Calculated properties

TiO2 (anatase) (101) surface, clean before treatment, with O loss of 3.4 atoms/nm² compensated by 2 Br per lost O (1.16 nm^2 surface supercell) was studied in r2SCAN+rVV10, where its E_VBM − E_vac for the upper half of the slab equals -7.51 eV and its LUMO energy of the top half of the slab with respect to the vacuum level equals -6.04 eV.